BaNi2SnSb in P4/nmm was studied in BEEF-vdW, where its theoretical E_gap equals 0.00 eV.

Within optB86b-vdW, LaAu3 in P6_3/mmc, No. 194 (remark: doubtful: it includes the strain energy of another functional's geometry) is found to have an E_form of -0.70 eV atom⁻¹.

Within SG4, Ag_{Cu} in ZrCuGeAs in P4/nmm, No. 129 (1 of 8 replaced) is found to have a density of states N(E) averaged over approximately EF ± 0.4 eV of 0.200 states/eV per atom.

Within rVV10, a neutral P-on-Sb antisite in Al7P4Sb3 in R3 (42-atom cell, from the pure elements) (remark: doubtful: it includes the strain energy of another functional's geometry) is found to have a formation energy of -1.13 eV.